tetragonal Ti3Ir8Ga (P4/mmm), (1 1 3) surface plane
functional: r²SCAN
work function: 5.0 eV

rhombohedral Sb2As2Se3 (R-3m), (10-17) surface plane
functional: r2SCAN+rVV10
work function: 4.5 eV

hexagonal Sc2GaVN2 (P63/mmc), (10-10) surface plane
functional: r²SCAN
work function: 3.3 eV

BaMgSb2 (Pnma), (401) surface
functional: r2SCAN+rVV10
work function: 3.5 eV

monoclinic Y3FeNi (C2/m), (1 0 -1) surface plane, nonmagnetic calculation
functional: LDA
work function: 2.9 eV

orthorhombic Mo3B (Cmcm), (0 4 1) surface plane
functional: r²SCAN
work function: 4.2 eV

trigonal Fe2Co3Ge (P-3m1), (11-20) surface plane
functional: r²SCAN
work function: 4.8 eV

tetragonal MgCo2Ge2 (I4/mmm), (0 0 1) surface plane, nonmagnetic calculation
functional: r²SCAN
work function: 3.4 eV

cubic MnThN3 (Pm-3m), (2 1 1) surface plane
functional: PBEsol
work function: 5.0 eV

Mn4RuIr2Ga (I-4m2), (116) surface
functional: r²SCAN
work function: 4.6 eV

orthorhombic YCrRu (Imma), (0 1 0) surface plane
functional: r²SCAN
work function: 3.5 eV

rhombohedral BaIn2Sn2Sb2 (R-3m), (01-15) surface plane
functional: r2SCAN+rVV10
work function: 4.0 eV

rhombohedral Mo2O3 (R-3c), (11-23) surface plane
functional: r²SCAN
work function: 3.6 eV

tetragonal MnMoO4 (I41md), (1 0 0) surface plane
functional: r²SCAN
work function: 5.2 eV

orthorhombic TlSn2Sb (Pmmn), (0 0 1) surface plane
functional: r2SCAN+rVV10
work function: 4.2 eV

Ti2W3C3 (R-3m), (10-14) surface
functional: r²SCAN
work function: 4.1 eV

FeO(O2) (Imma), (100) surface
functional: r²SCAN
work function: 6.6 eV

westerveldite (FeAs), (0 1 1) surface plane
functional: r²SCAN
work function: 4.9 eV

tetragonal Y4MgIrSi2 (I4/mcm), (2 1 1) surface plane
functional: r²SCAN
work function: 3.0 eV

L21 Rh2MnSi, (1 1 0) surface plane
functional: r2SCAN+rVV10
work function: 4.8 eV

rhombohedral Ta2Mo2C3 (R-3m), (10-17) surface plane
functional: r²SCAN
work function: 3.9 eV

monoclinic W2Al4Si (C2/m), (1 1 2) surface plane
functional: r²SCAN
work function: 4.5 eV

monoclinic MnAl2 (C2/c), (0 0 1) surface plane
functional: r²SCAN
work function: 4.2 eV

monoclinic La3Rh2Ge4 (C2/m), (2 0 -1) surface plane
functional: r²SCAN
work function: 2.6 eV

gamma-Nb5Si3, (10-12) surface plane
functional: r²SCAN
work function: 4.3 eV

hexagonal Fe3As (P63/mmc), (11-20) surface plane
functional: r²SCAN
work function: 4.2 eV

hexagonal U2Ir3Zn (P63/mmc), (10-12) surface plane
functional: r²SCAN
work function: 3.2 eV

cubic ScIr3B (Pm-3m), (1 1 1) surface plane
functional: r²SCAN
work function: 5.1 eV

orthorhombic ScAsS (Cmcm), (0 1 0) surface plane
functional: r²SCAN
work function: 4.2 eV

orthorhombic InSn3Sb (Imma), (0 1 1) surface plane
functional: r2SCAN+rVV10
work function: 4.3 eV

ThMn2Al3 (P6/mmm), (20-21) surface
functional: r²SCAN
work function: 3.8 eV

rhombohedral MgSn2Sb2 (R-3m), (01-15) surface plane
functional: r2SCAN+rVV10
work function: 4.2 eV